According to PET-OMAD-S (machine-learned potential), a (001)-oriented LaAlGe2 surface (space group Cmcm, #63) (9.4 Å film) has a surface energy of 0.43 J/m2. According to PET-OMat-S (machine-learned potential), a (010)-oriented Sc2RuGeSi surface (space group C2/m, #12) (8.1 Å film) has a surface energy of 1.75 J/m2. According to DFT-PBEsol, the (11-20) surface of KAsF6 (space group R-3m) (15.0 Å film) has a surface energy of 0.07 J/m2. At the r2SCAN+D3(BJ) level, a (10-10)-oriented Pd5Zn surface (space group P-62m, #189) (16.3 Å film) shows a surface energy of 2.26 J/m2. According to DFT-HSE06, a (11-20)-oriented BaMgAgGa surface (space group R3m, #160) (7.0 Å film) (remark: doubtful: it includes the strain energy of another functional's geometry) has a surface energy of 0.64 J/m2. At the PET-OMat-S (machine-learned potential) level, a (110)-oriented Ir3Ni surface (space group Pmmm, #47) (6.5 Å film) shows a surface energy of 2.15 J/m2. At the vdW-DF3-opt2 level, the (110) surface of La2Sb (space group Pnma) (8.1 Å film) (remark: doubtful: it includes the strain energy of another functional's geometry) shows a surface energy of 0.92 J/m2. At the PET-OMAD-S (machine-learned potential) level, a (001)-oriented LaRuSn surface (space group C2/m, #12) (19.9 Å film) shows a surface energy of 0.73 J/m2. At the SevenNet-0+D3(BJ) (machine-learned potential) level, a (110)-oriented strontium pyrophosphate surface (space group C2/m, #12) (11.4 Å film) shows a surface energy of 0.65 J/m2. According to DFT (LDA), a (110)-oriented FePdNi4 surface (space group C2/m, #12) (9.6 Å film) (remark: doubtful: it includes the strain energy of another functional's geometry) has a surface energy of 3.11 J/m2. According to DFT-r2SCAN, a (10-10)-oriented ordered Zr0.5Ti0.5N surface (space group P-3m1, #164) (6.3 Å film) has a surface energy of 2.68 J/m2. At the PET-OMat-S (machine-learned potential) level, a (10-11)-oriented Ta7Ir6 surface (space group R-3m, #166) (4.5 Å film) shows a surface energy of 2.67 J/m2. At the DFT-r2SCAN level, a (10-10)-oriented HfV2B6 surface (space group P6/mmm, #191) (13.7 Å film) shows a surface energy of 3.43 J/m2. At the PET-MAD-S 1.6 (machine-learned potential) level, a (100)-oriented Ca8Mg2In surface (space group Imm2, #44) (8.2 Å film) shows a surface energy of 0.58 J/m2. According to DFT-r2SCAN, the (001) surface of α-Sr2VO4 (space group I4/mmm) (12.6 Å film) has a surface energy of 0.72 J/m2. At the PET-OMat-S (machine-learned potential) level, a (100)-oriented LuCo2Ge2 surface (space group I4/mmm, #139) (5.8 Å film) shows a surface energy of 1.74 J/m2. At the DFT-PBEsol level, a (100)-oriented Pt4Au surface (space group I4/m, #87) (9.4 Å film) shows a surface energy of 2.06 J/m2. According to DFT (LDA), a (100)-oriented BaZn2Sb2 surface (space group P4/nmm, #129) (10.1 Å film) (remark: doubtful: it includes the strain energy of another functional's geometry) has a surface energy of 0.62 J/m2. According to PBEsol+D3(BJ), a (110)-oriented ordered Mg0.5Zn0.5Te surface (space group I-42d, #122) (20.0 Å film) (remark: doubtful: it includes the strain energy of another functional's geometry) has a surface energy of 0.61 J/m2. According to DFT-HSE06, a (010)-oriented Sc3As2 surface (space group Pnma, #62) (7.7 Å film) (remark: doubtful: it includes the strain energy of another functional's geometry) has a surface energy of 1.48 J/m2. According to PET-OMat-S (machine-learned potential), a (11-20)-oriented CrMo2CN2 surface (space group P-6m2, #187) (4.2 Å film) has a surface energy of 2.61 J/m2. At the DFT-r2SCAN level, a (100)-oriented RhPt5 surface (space group Cmmm, #65) (9.7 Å film) shows a surface energy of 2.15 J/m2. At the DFT-HSE06 level, a (100)-oriented Zr2PdSi2 surface (space group Immm, #71) (7.6 Å film) (remark: doubtful: it includes the strain energy of another functional's geometry) shows a surface energy of 2.26 J/m2. At the DFT-PBEsol level, a (100)-oriented SrSnS2 surface (space group Pmn21, #31) (4.1 Å film) shows a surface energy of 0.46 J/m2. According to SevenNet-0 (machine-learned potential), a (010)-oriented Ca6PdAu5 surface (space group Cmmm, #65) (7.5 Å film) has a surface energy of 0.44 J/m2. At the DFT-PBEsol level, a (110)-oriented TlPS3 surface (space group Immm, #71) (20.5 Å film) shows a surface energy of 0.07 J/m2. According to DFT-HSE06, a (10-11)-oriented vanadium(III) sulfide surface (space group R-3c, #167) (9.3 Å film) (remark: doubtful: it includes the strain energy of another functional's geometry) has a surface energy of 0.56 J/m2. According to DFT-r2SCAN, a (001)-oriented Au3InAl surface (space group P21/m, #11) (16.1 Å film) has a surface energy of 0.59 J/m2. According to DFT-PBEsol, a (101)-oriented SrNi4Ga2 surface (space group I4/mcm, #140) (5.2 Å film) has a surface energy of 1.30 J/m2. At the DFT-r2SCAN level, a (100)-oriented ordered RbCl0.8I0.2 surface (space group C2/m, #12) (20.5 Å film) shows a surface energy of 0.26 J/m2. According to r2SCAN+SOC, a (110)-oriented MgZr2Pt surface (space group P4mm, #99) (7.0 Å film) (remark: doubtful: it includes the strain energy of another functional's geometry) has a surface energy of 1.57 J/m2. According to DFT-r2SCAN, the (100) surface of Sc2FeAl4Ge2 (space group I4/mmm) (8.0 Å film) (remark: doubtful) has a surface energy of 1.44 J/m2.